First-principles data

compound; space group; theory; result
NiPt₂Zn; No. 47; r²SCAN; "Ni 3d partial density of states at the Fermi level per eV per Ni atom 0.76; Pt 5d partial density of states at the Fermi level per eV per Pt atom 0.27; Zn 3d partial density of states at the Fermi level per eV per Zn atom 0.008"
NbV₃Ru₂; No. 65; r²SCAN; "Nb 4d partial density of states at the Fermi level per eV per Nb atom 0.27; V 3d partial density of states at the Fermi level per eV per V atom 0.71; Ru 4d partial density of states at the Fermi level per eV per Ru atom 0.26"
SrAu₂Ga₂Sn; No. 164; r²SCAN; "Sr 4d partial density of states at the Fermi level per eV per Sr atom 0.36; Au 5d partial density of states at the Fermi level per eV per Au atom 0.095; Ga 4s partial density of states at the Fermi level per eV per Ga atom 0.068; Ga 4p partial density of states at the Fermi level per eV per Ga atom 0.41; Sn 5s partial density of states at the Fermi level per eV per Sn atom 0.12; Sn 5p partial density of states at the Fermi level per eV per Sn atom 0.38"
Pt₅Ag₂Zn; No. 139; r²SCAN; "Pt 5d partial density of states at the Fermi level per eV per Pt atom 1.04; Ag 4d partial density of states at the Fermi level per eV per Ag atom 0.12; Zn 3d partial density of states at the Fermi level per eV per Zn atom 0.011"